DFT-r2SCAN run on AgMgF6 (space group P-1) finished: maximum integrated spin magnetization within an atomic sphere = 0.41 Bohr magnetons